| formula | case | functional | remark | thermodynamic transition level ε(+3/+2) relative to the valence band maximum of amorphous In2O3 [eV] | thermodynamic transition level ε(+2/+1) relative to the valence band maximum of amorphous In2O3 [eV] |
|---|---|---|---|---|---|
| Sn_In near the a-HfO2/a-In2O3 interface | 3.0 Å into the a-In2O3 from interface 1 | HISS | one site in one model; a metastable level in HSE06; the glass itself may hold the carrier; includes a wider rearrangement of the stack; the same calculation in HSE06 missed its lab check | 2.56 | 0.65 |